Calculated properties

crystal & symmetry & case & functional & result \\
\hline
L10 CuNi & - & -0.8% (001) biaxial strain & GGA-PBEsol & a-axis lattice constant 2.447 Å; cell parameter along the c axis 3.586 Å; volumetric mass density 9.452 g/cm^3; average nearest-neighbour interatomic distance 2.447 Å; minimum distance from Ni to its nearest neighbors 2.447 Å; maximum first-shell bond length around nickel 2.492 Å \\
tetragonal Sr3FeMoO7 & I4mm, No. 107 & - & PBE+U & a-axis lattice constant 4.005 Å; cell parameter along the c axis 20.78 Å \\